Simulation summary

- CaYZn4 in Immm: r2SCAN meta-GGA cell volume per atom 20.5 Å³/atom
- CmVO4 in I41/amd: r2SCAN+U (remark: without scattering by spins) lattice thermal conductivity along the a axis at 600 K from the Boltzmann transport equation with r2SCAN+U 3.53 W/m-K, κ_lat,b (600 K, BTE, r²SCAN+U) 3.53 W/m-K, r²SCAN+U Boltzmann transport lattice thermal conductivity κ_lat along [001] at 600 K 4.24 W/m-K, largest eigenvalue of κ_lat (r2SCAN+U, phonon BTE, T = 600 K) 4.24 W/m-K, average lattice thermal conductivity of the isotopically pure crystal at 600 K (BTE, r2SCAN+U) 3.77 W/m-K
- LiIr2SnGe2 in P63/mmc: GGA-PBEsol net spin moment 0.00 Bohr magnetons per atom
- Bi2SeS2 in R-3m: HSE06 hybrid DFT calculated band-gap energy 1.51 eV
- (0001) Nb2SnB surface in P63/mmc: GGA-PBEsol γ_surf 1.98 J/m²
- Na3Y2ScS6 in C2/m: r2SCAN meta-GGA ΔHf -2.10 eV per atom
- HgIn2Se2 in P-3m1: r2SCAN with independent particles and HSE06's gap, where absorption reaches 1 per μm photon energy at α = 1 × 10⁴ cm⁻¹ 1.13 eV
- PtInTe in Pbca: r2SCAN+rVV10 modulus of rigidity (G) 51 GPa, tensile modulus 132 GPa
- Ta2N in Pnnm: r2SCAN meta-GGA density ρ 15.70 g/cm3, crystal binding energy relative to isolated atoms 7.90 eV per atom, density of states at the Fermi energy 0.392 per eV per atom [expt.: Ta2N (P63/mmc): cohesive energy 7.98 eV per atom (atomization enthalpy at 298 K, thermochemical cycle); Ta2N (hexagonal, P63/mmc): density 15.86 g/cm³ (theoretical (X-ray) density)]
- ordered Sn0.5Ge0.5Te in R3m: r2SCAN meta-GGA density ρ 5.62 g/cm3, energy relative to competing phases 11 meV per atom, crystal binding energy relative to isolated atoms 3.06 eV per atom
- InTa(CN2)F4 in I-4m2: HSE06 hybrid DFT high-frequency dielectric constant ε∞ 2.77, frequency of the lowest-lying optic mode at the zone centre -99 cm-1, highest Γ-point phonon frequency including LO–TO splitting 2287 cm-1
- Sc4As3S in Cmmm: r2SCAN meta-GGA calculated band-gap energy 0.00 eV
- Ca2Ti3O8 in C2/m, gap: G0W0: the Bethe-Salpeter equation (on r2SCAN's bands) lowest singlet exciton binding energy from the Bethe–Salpeter equation 0.930 eV, energy of the first bright exciton relative to the lowest singlet exciton 74 meV, splitting between the lowest singlet and the first non-dark singlet 41 meV, total oscillator strength of the lowest bright exciton 0.35 per nm³, first bright exciton's oscillator strength in its most strongly absorbed polarisation 1.1 per nm³, energy of the lowest singlet exciton relative to the lowest triplet 98.4 meV
- Mg2InSbTe2 in P63mc: r2SCAN+rVV10 modulus of rigidity (G) 16 GPa, tensile modulus 42 GPa
- VMo2 in P-3m1: r2SCAN meta-GGA ΔHf -0.12 eV per atom
- Tl2PdAs4Se6S2 in P-1: r2SCAN+rVV10 bulk modulus B 24 GPa